With r2SCAN meta-GGA, we obtain for ScRhAs (space group Pnma) an interband ε2 (0.5 eV) of 30, an interband ε2 (0.75 eV) of 14, an interband ε2 (1 eV) of 16, an interband ε2 (1.25 eV) of 17, an interband ε2 (1.5 eV) of 20 and an interband ε2 (2 eV) of 17.
With r2SCAN+U, we obtain for Al2VF9 (space group P-3m1) a quadrupole coupling size (V) of 10.6 MHz and a highest NQR line (V) of 2.26 MHz.
Calculations on Cs3H3O8P2 (space group Cm) with r2SCAN meta-GGA yield a volume of 16.4 Å³/atom.
Calculations on Cs3F9NaPb2 (space group P-3m1) with r2SCAN meta-GGA yield an electrons per atom (filled shells, F 2p) of 5.7 and a band centre from the Fermi level (filled shells, F 2p) of -3.44 eV.
With r2SCAN+rVV10, we obtain for IPaS4 (space group P21/m) a volume of 29.6 Å³/atom.
Calculations on AlYZn2 (space group Cmcm) with r2SCAN meta-GGA yield a mean Bader basin volume (Y) of 17.1 Å³, a mean Bader basin volume (Zn) of 22.6 Å³ and a mean Bader basin volume (Al) of 14.9 Å³.
With r2SCAN meta-GGA, we obtain for Al10Os2Yb (space group Cmcm) a mean interband ε2 from 800 to 2500 nm of 29.
Calculations on Mg4Au3Zn (space group P4/mmm) with r2SCAN meta-GGA yield a states at Fermi level with spin-orbit coupling of 0.29 per eV per atom.
Calculations on AuCsTe3U (space group Cmcm) with r2SCAN+rVV10 yield a volume of 35.1 Å³/atom.
Calculations on Fe4Ge (space group I4/m) with r2SCAN meta-GGA yield a reflectance (450 nm) of 50 %, a reflectance (550 nm) of 53 %, a reflectance (633 nm) of 53 % and a reflectance (650 nm) of 54 %.
With r2SCAN meta-GGA, we obtain for O7Os2Rb2Sr (space group I4/mmm) a largest spin moment within a sphere of 1.03 μB.
With r2SCAN meta-GGA, we obtain for Al3IrZr2 (space group R-3m) an absorption of a small sphere in water (400 to 700 nm) of 18 μm²/μm³ and an absorption of a small sphere in water (700 to 1350 nm) of 4.6 μm²/μm³.
Calculations on Fe5MnRh6 (space group Cmmm) with r2SCAN meta-GGA yield a mean Bader charge (Mn) of 0.80 e, a mean Bader charge (Fe) of 0.69 e and a mean Bader charge (Rh) of -0.70 e.
Calculations on Ag2IrO5 (space group C2/c) with r2SCAN meta-GGA yield a calculated band gap of 0.00 eV.
Calculations on S7Sr3U (space group Imm2) with r2SCAN+rVV10 yield a hole mass (along a) of 1.3 m_e and a hole mass (along c) of 6.1 m_e.
Calculations on Al4C4Zr (space group P-3m1) with r2SCAN meta-GGA yield a mean Bader basin volume (Zr) of 11.4 Å³, a mean Bader basin volume (Al) of 4.4 Å³ and a mean Bader basin volume (C) of 19.3 Å³.
With r2SCAN meta-GGA, we obtain for Hf2Co2Sn (space group P4/mbm) an energy of formation of -0.37 eV/atom.
With r2SCAN meta-GGA, we obtain for holmium dihydride (space group Fm-3m) a mean Bader charge (Ho) of 1.65 e and a mean Bader charge (H) of -0.82 e.
With HSE06 hybrid DFT, we obtain for B3InO9Sr3 (space group R-3) a calculated least direct gap of 5.77 eV and a calculated band gap with spin-orbit coupling of 5.63 eV.
Calculations on BiCdClS2 (space group Pnma) with r2SCAN meta-GGA yield a field gradient Vzz (Cl) of -7.22 ×10²¹ V/m², a field gradient's asymmetry (Cl) of 0.38, a quadrupole coupling size (Cl) of 14.3 MHz and a highest NQR line (Cl) of 7.30 MHz.
With r2SCAN meta-GGA, we obtain for La2MnCuAs2O2 (space group P-4m2) a net moment of 0.50 μB/atom.
With r2SCAN shifted to the HSE06 gap, we obtain for Na3S6SbSc2 (space group C2/m) a refractive index at long wavelengths of 2.55, an electronic permittivity of 6.50, a refractive index at 589 nm of 2.78, a birefringence at long wavelengths of 0.281, a birefringence at 589 nm of 0.417 and a Abbe number of 7.2.
Calculations on the 119Sn Mössbauer resonance in CoGa3Sc3Sn2 (space group P-62m) with r2SCAN meta-GGA yield an isomer shift against CaSnO3 or SnO2 (Sn) of 1.78 mm/s, a quadrupole splitting (Sn) of 1.16 mm/s, a field gradient Vzz (Sn) of -13.9 ×10²¹ V/m² and a field gradient's asymmetry (Sn) of 0.00.
Calculations on MgPdPtSc (space group F-43m) with r2SCAN meta-GGA yield a bulk modulus of 127 GPa.